Calculated properties

crystal & space group & case & theory & remark & result \\
\hline
BaMg$_2$Ag$_2$ & I4/mmm & - & HSE06 & - & lowest zone-centre optic mode frequency (negative when imaginary) 76.54 1/cm \\
FeGa$_2$Te$_4$ & P-42m & - & HSE06 & not the ground state & average volume per atom 31.1 Å³ per atom \\
CuCl$_3$ & C2/m & - & HSE06+D3(BJ) & not the ground state & lowest zone-centre optic mode frequency (negative when imaginary) 104.7 1/cm \\
ordered Sn$_{0.6}$Ge$_{0.2}$Si$_{0.2}$ & R3m & shear strain of +5.4% between the [1-100] and [0001] directions & r²SCAN & - & lowest zone-centre optic mode frequency (negative when imaginary) 30.14 1/cm \\
Cs$_2$MoF$_5$ & P4/mmm & - & r2SCAN+SOC & not the ground state & largest single-site spin moment (m$_{max}$) 2.552 μ_B; max. abs. orbital moment on a single atom 0.058 μ_B \\
SrSc2O4 & P21/m & - & PBEsol & - & modulus of rigidity (Hill average) 58.91 GPa; E$_{VRH}$ 152.8 GPa; Poisson's ratio from the Hill-averaged bulk and shear moduli 0.297; longitudinal sound speed in the polycrystalline material 6.953 km/s; shear sound speed (polycrystalline) 3.737 km/s \\
ordered ScZn$_{0.75}$Cd$_{0.25}$Sn & Imm2 & - & r2SCAN+D3(BJ) & - & formation energy per atom -0.46 eV/atom \\
Li$_4$AgCl$_5$ & R-3m & - & HSE06 & - & m$_e$* 0.71 m0 \\